Computed values

interstitial-type Zn defect near the boundary of non-crystalline HfO2 on non-crystalline InGaZn4O7, 0.5 Å into the amorphous HfO2 from interface 2, bonded to 5 O at charge +2 by HSE06 (remark: one site in one model) -> total spin moment in charge state +2 0.00 Bohr magnetons, minimum bond length at the Zn atom (Zn–O bond), charge state +2 1.966 Å, IAO partial charge on Zn (charge state +2) 1.52 e
regular Si-Si bond with added H and Cl near the interface of Si4O5N2 on Si(001), 1.0 Å into the Si from interface 1 by HSE06 (remark: one site in one model; its rebonding leaves an atom further out short of a bond; the defect moves or rebonds away from this site) -> total spin moment in charge state -1 1 Bohr magnetons, maximum Hirshfeld spin moment on a single atom (Si), charge state -1 0.48 Bohr magnetons
C on O's site with added H near the interface of amorphous HfO2 on amorphous InGaZnO4, 1.0 Å into the amorphous InGaZnO4 from interface 2 by HSE06 (remark: one site in one model; the passivant doesn't stay bonded at the defect) -> total spin moment in charge state +4 1 Bohr magnetons, maximum Hirshfeld spin moment on a single atom (C), charge state +4 0.34 Bohr magnetons
a Ge dangling bond (backed by three Ge) with Sb in place of the Ge near the interface of GeO2 on Ge(001), 1.4 Å into the Ge from interface 2 by HSE06 (remark: one site in one model) -> total spin moment in charge state -2 0.00 Bohr magnetons, minimum bond length at the Sb atom (Sb–Ge bond), charge state -2 2.657 Å, IAO partial charge on Sb (charge state -2) 0.26 e
Si dangling bond backed by Si_2O, with added NH2, in the interface region of HfO2 on a Si(001) substrate, 0.6 Å into the Si from interface 2, the lower (001) face of Si against HfO2 by HSE06 (remark: one site in one model; the passivant also bonds to other atoms; its depth differs with its charge) -> total spin moment in charge state 0 0.00 Bohr magnetons
Sb-for-Ge substitution at the (Ge2O)≡Ge• dangling-bond site near Al2O3 on Ge(001), 0.8 Å into the Ge from interface 1, the upper (001) face of Ge against Al2O3 by HSE06 (remark: one site in one model) -> total spin moment in charge state 0 0.00 Bohr magnetons, minimum bond length at the Sb atom (Sb–O bond), charge state 0 2.104 Å, IAO partial charge on Sb (charge state 0) 0.61 e
W on Ga's site with added H near the interface of amorphous SiO2 on β-Ga2O3(-201), 2.6 Å into the β-Ga2O3 from interface 1 by HSE06 (remark: one site in one model) -> total spin moment in charge state +3 1 Bohr magnetons, maximum Hirshfeld spin moment on a single atom (W), charge state +3 0.77 Bohr magnetons
one Se guest atom on suspended monolayer graphene with a V2 vacancy in which the 4 rim carbons are replaced by N, at the transition state for passing through by RPBE-D3(0) on r²SCAN+rVV10 geometries (remark: the top is no saddle, but the path's highest minimum; the spin state depends on the k-mesh) -> total spin magnetic moment 0.79 Bohr magnetons